Simulation summary

With LDA on r2SCAN+rVV10 geometries, we obtain for a suspended 6-cation-layer-thick TiO<sub>2</sub> membrane cut parallel to the (101) plane of anatase (I41/amd) (bare 2×1 supercell of 39 Å² with 1 Zr substituting for Ti, dopants at mid-film) (remark: not checked against measurements) a solution energy (taking up monoclinic ZrO2 and giving off rutile TiO2) of 0.583 eV per Zr and a magnitude of the doping-induced change in the vacuum-level step of 0.07 eV.